Calculated properties

Within ωB97X-D3(BJ), the ligand redistribution BH(CH₃)₂(g) + AlH₃(g) → BH₂CH₃(g) + AlH₂(CH₃)(g) is found to have a length of the newly formed B–H bond in the first product of 1.20 angstrom, a B-H Mayer BO (bond formed, product 1) of 0.98, a charge on B in the first product from Hirshfeld population analysis of 0.18 e, an Al–C internuclear separation for the new bond in the second-listed product of 1.95 angstrom, a Mayer bond order of the second product's new aluminum–carbon bond of 1.07 and a Hirshfeld charge on Al in the second product of 0.52 e.